First-principles data

With DFT-PBEsol, we obtain for Ni2AuGa (space group P4/mmm, #123) a polycrystalline shear modulus in the Voigt-Reuss-Hill approximation of 75.92 GPa, a Hill-averaged Young's modulus of 201.1 GPa, a single-crystal elastic constant C11 of 271.7 GPa, a single-crystal elastic constant C12 of 130.4 GPa, a single-crystal elastic constant C13 of 166.5 GPa and a single-crystal elastic constant C33 of 250.5 GPa.